With r2SCAN meta-GGA, we obtain for aluminum oxyfluoride in #62 (at T = 600 K) a cutoff frequency for 50% of the phonon heat transport in 100 nm grains of 133 cm-1 and a cutoff frequency for 90% of the phonon heat transport in 100 nm grains of 533 cm-1.